First-principles data

At the SevenNet-0 (machine-learned potential) level, molybdenum aluminum boride (MoAlB3) (space group Cm, #8) shows a GH of 75.35 GPa and a Hill Young's modulus EH of 201.3 GPa.

According to r²SCAN, potassium sodium nickel fluoride (KNa3Ni4F12) (space group Pm, #6) has a largest local spin magnetic moment μ_spin of 1.730 μ_B.